First-principles data

Crystal, Symmetry, Method, Average bond length from Sr to its 12 closest atoms [Å]
BaSr4Ca, Amm2, PBEsol, 4.166